Compound; Space group; System; Method; Remark; Result
α-AlF3; -; tantalum at an interstitial site; r²SCAN with HSE06 band edges; a lower state may be missing; "maximum stable charge state, q_max 5 e; lowest stable charge state -2 e"
Ru substituting for Sc at the Σ5 (310)[001] symmetric tilt grain boundary in L1_2-Al3Sc; -; substitutional at a Sc site 0.5 Å from the GB plane, one solute per 1.06 nm²; DFT-r2SCAN; "not checked against measurements; the solute relaxes over 1 Å off that site"; solute segregation energy, referenced to a substitutional site in bulk Al3Sc (negative values favour segregation) -1.08 eV
the gas-phase reaction Ta(SiH3)Cl4 → Ta(SiH3)Cl3 + Cl; -; -; r²SCAN-D4//PBE0-D3(BJ); -; BDE_298 385.1 kJ/mol
TaN; P-6m2; (0001) cleavage, isostructural with WC, split between atomic planes initially 1.44 Å apart, exposing Ta on one face and N on the opposite face; DFT-r2SCAN; r2SCAN probably overstates the clean faces' magnetism; "decohesion stress at 0.15 Å opening without atomic relaxation 49.1 GPa; decohesion stress at 0.3 Å opening without atomic relaxation 78.4 GPa; decohesion stress at 0.45 Å opening without atomic relaxation 91.8 GPa; decohesion stress at 0.56 Å opening without atomic relaxation 94.2 GPa; decohesion stress at 0.6 Å opening without atomic relaxation 93.9 GPa; decohesion stress at 0.8 Å opening without atomic relaxation 82.8 GPa"
amorphous InGaZnO_x (In/Ga/Zn molar ratio 1/3/2); -; "O atom (bonded to 3 In and 1 Zn; 3.88 Å from the defect) at an O vacancy holding one H (charge -1; as H on metal; the missing O was bonded to 1 In, 1 Ga and 2 Zn; nearest metals Zn at 1.4 Å, Ga at 1.6 Å, Zn at 2.3 Å, In at 2.4 Å and Ga at 3.4 Å)"; DFT-r2SCAN; "not checked against measurements; a learned potential made the glass; it may ionize in a larger cell; metals trap two of the electrons, and in HSE06 such forms are almost never as stable as charge +1; without the cell's charged background, about 0.2 eV higher per unit of positive charge; with the core hole its sign may differ"; "initial-state O 1s core-level binding energy shift relative to the O average in the defect-free film 0.04 eV; initial-state chemical shift of the O 1s XPS binding energy from the same atom's defect-free value -0.06 eV"
C at the (11-23)[1-100] symmetric tilt grain boundary in hcp Ru; -; one solute atom per 0.83 nm²; DFT-PBEsol; the same calculation in r2SCAN missed its lab check; solute trapping energy at the most stable trap site relative to an interstitial site in bulk Ru, negative if trapped -1.27 eV
gaseous ScMe; -; name: methylscandium; r²SCAN-D4//ωB97X-D3(BJ); not checked against measurements; "adiabatic IE 6.07 eV; VEA 0.53 eV; EA (adiabatic) 0.60 eV; anion vertical electron detachment energy (VEDE) 0.68 eV"
amorphous form of InGaZnO4; -; "O atom (of a hydroxyl; neighbours Ga at 1.89 Å (which has 4 O), Zn at 2.03 Å (4 O); H at 0.984 Å; 0.98 Å from the defect) at interstitial H (charge +1; as a hydroxyl; nearest metals Ga at 2.3 Å, Ga at 2.4 Å, Zn at 2.6 Å, Zn at 2.6 Å and Ga at 2.9 Å)"; LAK ΔSCF on r²SCAN geometries; "a learned potential made the glass; without the cell's charged background, about 0.2 eV higher per unit of positive charge"; ΔE_B(O 1s) with respect to the pristine-film O average 1.60 eV
the gas-phase reaction Mo(CH2CHCH2)4 → Mo(CH2CHCH2)2 + CH2CHCH2CH2CHCH2; -; -; r²SCAN+rVV10//PBE0-D3(BJ); "not checked against measurements; a ground state's spin is unsure"; 298 K enthalpy of reaction 226.3 kJ/mol
the reaction Ir(acac)2* + O* → Ir(CH3C(O)CC(CH3)O)(acac)* + OH* on Ir(111); -; acac: acetylacetonate; harmonic transition-state theory on r²SCAN+rVV10//rev-vdW-DF2; "the same calculation in rev-vdW-DF2 missed its lab check on barriers; the barrier may be too low, as DFT didn't follow the whole path"; "log10 of the forward rate constant in site⁻¹ s⁻¹ at 200 °C and unit coverages -2.6; log10 of the forward rate constant in site⁻¹ s⁻¹ at 300 °C and unit coverages -0.1; log10 of the forward rate constant in site⁻¹ s⁻¹ at 400 °C and unit coverages 1.7; base-10 logarithm of the per-site reverse rate constant in s⁻¹ at 300 °C and unit coverages -4.8"
dissociative electron attachment to gas-phase BeS yielding S⁻ and Be; -; -; r²SCAN-D4//ωB97X-D3(BJ); not checked against measurements; thermochemical threshold at 0 K 1.46 eV
4H-SiC; -; boron–carbon complex (B_Si–C_Si), 4H polytype, charge +1, C1 symmetry, local vibrational mode: the 2nd highest of 5 found about its light atoms, mostly of atoms other than the defect's C and B, in a phonon gap; DFT-r2SCAN; "its lab check passed, but had no case like this; the structure may be metastable in r2SCAN; the structure changed as it relaxed; further local modes may be missing"; "wave number within the harmonic approximation 709 1/cm; ω_harm (¹²C → ¹³C at the defect's C) 708 1/cm"
β-Si3N4(0001) (NH2: 6.0 nm⁻², NH: 6.0 nm⁻²); -; band of the scissor of CH2 bonded to two C (one mode per cell) at the reacting site after the step N-H* + Si(nPr)Cl3 → N-Si(nPr)Cl2* + HCl, supercell cross-section 1.5 nm²; DFT-PBEsol; "not checked against measurements; the product may have lower forms; rough, from few k-points"; in-plane IR intensity per cell (x + y) 6.9 km/mol
an intermediate of the gas-phase ligand exchange BF3 + BCl3 → BClF2 + BCl2F; -; singlet, with both the old and the new bonds; ωB97X-D3(BJ); -; "separation of the boron and fluorine atoms between which the reaction forms a bond 1.58 Å; B-F MBO (bond formed on reaction) 0.63"
water-induced Si–F bond rupture facilitated by H3PO4 in Si(OSiH3)3–F (a cluster mimicking fluorinated SiO2) under aqueous conditions; -; 3 additional explicit water molecules, 1 M etchant, associative mechanism; ωB97M-V/SMD//B3LYP-D4; this method missed its lab check; "gas-phase electronic energy component of the Gibbs free energy of activation at 25 °C -14.1 kJ/mol; continuum solvation correction ΔΔG_solv to the free-energy barrier at 25 °C 17.3 kJ/mol; ZPE correction to the activation free energy at 25 °C 4.9 kJ/mol; thermal enthalpy part of the Gibbs energy barrier at 25 °C -4.1 kJ/mol; entropic barrier −TΔS‡ at 25 °C 67.5 kJ/mol"
oxidative attack of aqueous H2SO5 on the Si–C bond of the Si(OH)3-CH3 cluster used to model a low-κ organosilicate; -; 3 additional explicit water molecules, 1 M preassociated etchant, stepwise oxidation; ωB97M-V/SMD//B3LYP-D4; "this method missed its lab check; probably too high, as this functional overestimates saddles with a long O-O bond"; Gibbs energy of the second transition state relative to the separated reactants (C-O forms, Si-C breaks, O-O breaks and 2 H transfers, 25 °C) 162.0 kJ/mol
hydroxylated alpha-phase Al2O3 (0001) with 15.3 × 10¹⁴ bridging OH groups per cm²; -; "surface O atom (bonded to H and 2 Al, and to Zn of the adsorbate; donating 2 H bonds to O; level with the adsorbate-free surface's top heavy atom) beside intact adsorbed ZnMe2, surface coverage 0.73 nm⁻²"; PBEsol ΔSCF on r²SCAN+rVV10 geometries; its lab check passed, but had no case like this; "binding energy E_b of the oxygen 1s level with respect to the vacuum level of the surface without adsorbates (calibrated to one measured line) 535.80 eV; E_B(O 1s) − E_B(substrate O 1s) 1.46 eV"
anatase TiO2; -; aluminum–hydrogen complex (Al_Ti–H_i), charge state 0; DFT-r2SCAN; such values missed their lab check; "O 1s binding-energy shift from the defect-free crystal in the initial-state approximation (average of 2 atoms 3.2 Å from the defect center) 0.01 eV; O 1s binding-energy shift from the defect-free crystal in the initial-state approximation (average of 2 atoms 3.3 Å from the defect center) 0.01 eV; O 1s binding energy shift relative to defect-free bulk in the initial-state approximation (single atom 3.5 Å from the defect centre) 0.06 eV; O 1s binding energy shift relative to defect-free bulk in the initial-state approximation (single atom 4.5 Å from the defect centre) 0.16 eV; O 1s binding energy shift relative to defect-free bulk in the initial-state approximation (single atom 4.9 Å from the defect centre) 0.19 eV"
S substituting for Ti at the (011) twin boundary in C54 TiSi2; -; 0.88 solute atoms per nm², with a the shortest axis and c the longest; DFT-PBEsol; not checked against measurements; E_seg (best site, relative to the matching site in bulk TiSi2, negative if bound) -0.76 eV
amorphous In2O3; -; "O atom (bonded to 4 In; 3.27 Å from the defect) at an O vacancy (charge +2; the missing O was bonded to 3 In; nearest metals In at 2.5 Å, In at 2.7 Å, In at 2.8 Å, In at 2.9 Å and In at 3.6 Å)"; HSE06 on r²SCAN geometries; "such values missed their lab check; a learned potential made the glass"; ¹⁷O quadrupole coupling constant (C_Q) -2.24 MHz
Cl substituting for Co at the coincidence interface of Si-terminated CoSi2(111) with N-terminated WC-type TaN(0001); -; substituting for Co 1.1 Å from the interface plane, one solute atom per 0.86 nm², matched at 7:12 surface cells, rotated by 10.9°, TaN strained by -2.2% and -2.2%; DFT-r2SCAN; "not checked against measurements; an idealized interface, with no sites tried inside the TaN; a lower structure may exist; the clean interface may be only metastable"; solute segregation energy, referenced to a substitutional site in bulk CoSi2 (negative values favour segregation) -1.44 eV
the transition state for diffusion of N into the Si-terminated ZrSi2(021) surface; -; axes c < a < b, 1.6 N atoms/nm², between its most stable site on the surface and that up to 2.58 Å deep; rev-vdW-DF2; -; "ν_⊥(N) (lower of two modes perpendicular to the path, fixed host) 372 1/cm; frozen-host vibration frequency of the nitrogen atom for the harder of its two modes transverse to the path 586 1/cm"
gas-phase reaction MnCl → Mn + Cl; -; -; a collision-limit estimate on ωB97M(2)//PBE0-D3(BJ); not checked against measurements; "log10 of an upper bound on the high-pressure rate constant in s⁻¹ at 200 °C -24.0; log10 of an upper bound on the high-pressure rate constant in s⁻¹ at 300 °C -17.3; log10 of an upper bound on the high-pressure rate constant in s⁻¹ at 400 °C -12.6"
barium-doped Hf0.25Zr0.75O2, monoclinic P21/c polymorph, 6.25% cation-site substitution, 3.12% of O sites vacant as compensation; -; 0 GPa, Zr23Hf7Ba2O62 quasirandom supercell, single configuration; DFT (LDA); -; "mean static dielectric constant at fixed strain 19.4; smallest principal component of the clamped static dielectric tensor 16.0; intermediate principal static dielectric constant at constant strain 20.8; highest principal static k value at fixed strain 21.4"
MgAg2Zn; Fm-3m; after r2SCAN structural relaxation; PBEsol + Boltzmann transport with a constant mean free path; the same calculation in r2SCAN missed its lab check; "295 K Hall concentration (unsigned, from the mean Hall coefficient) 11.6 ×10²² cm⁻³; Hall mobility at 295 K divided by the mean free path in nm 0.613 cm² V⁻¹ s⁻¹"
gaseous Rh(EtCp)(chd); -; 10 Pa in 100 Pa of N2, chd: 1,3-cyclohexadiene; unimolecular rate theory on PBE0-D3(BJ); "the same calculation in ωB97M-V missed its lab check on main-group rates; faster routes may be missing; the fastest channel needs a change of spin, so may be far slower"; "log10(k_max / s⁻¹) for total one-step unimolecular decomposition at 100 °C, with k_max an upper bound -25.1; log10(k_max / s⁻¹) for total one-step unimolecular decomposition at 200 °C, with k_max an upper bound -15.3; log10(k_max / s⁻¹) for total one-step unimolecular decomposition at 300 °C, with k_max an upper bound -8.9; log10(k_max / s⁻¹) for total one-step unimolecular decomposition at 400 °C, with k_max an upper bound -4.4; T(k_tot,upper = 0.01 s⁻¹) for one-step unimolecular decomposition 470 °C"
gas-phase reaction Sn(MeCp)2 → Sn(MeCp) + MeCp; -; -; a collision-limit estimate on r²SCAN-D4//PBE0-D3(BJ); not checked against measurements; "log10 of an upper bound on the high-pressure rate constant in s⁻¹ at 200 °C -6.1; log10 of an upper bound on the high-pressure rate constant in s⁻¹ at 300 °C -1.4; log10 of an upper bound on the high-pressure rate constant in s⁻¹ at 400 °C 1.8"
gaseous Ir(CO)⁻; -; singlet, anion of: carbonyliridium; ωB97X-D3(BJ); -; "harmonic wave number ν̃ of vibration 1 of 4 in order of increasing energy 465 1/cm; harmonic wave number ν̃ of vibration 2 of 4 in order of increasing energy 466 1/cm; harmonic wave number ν̃ of vibration 3 of 4 in order of increasing energy 677 1/cm; harmonic wave number ν̃ of vibration 4 of 4 in order of increasing energy 1914 1/cm"
Si; Fd-3m; in biaxial tension in (100), equal strains in the plane, free along its normal; DFT-r2SCAN; -; "volumetric strain under a biaxial strain of 19.5% 9.0 %; volumetric strain under a biaxial strain of 20% 3.6 %"
the gas-phase dissociation TaO(NH2) → TaO + NH2; -; -; CCSD(T)//ωB97X-D3(BJ); not checked against measurements; dissociation energy at 0 K 4.04 eV
removal of NH3 from gaseous SiCl2(NH3) to leave SiCl2; -; -; CCSD(T)//ωB97X-D3(BJ); not checked against measurements; dissociation energy at 0 K 0.83 eV
TaP; I41md; isolated 2.28 nm thick (001) slab, asymmetric slab of 16 atomic layers, Ta-terminated top surface, T = 300 K, transport along the lower-conductivity in-plane <100> direction; PBEsol on rescaled r²SCAN geometries; "not checked against measurements; functionals differ widely on its moments"; "ballistic conductance per width G/W at -0.2 eV relative to the Fermi level 12.3 G₀/nm; ballistic conductance per width G/W at -0.1 eV relative to the Fermi level 10.6 G₀/nm; ballistic conductance per width G/W at +0.1 eV relative to the Fermi level 7.49 G₀/nm; ballistic conductance per width G/W at +0.2 eV relative to the Fermi level 6.62 G₀/nm"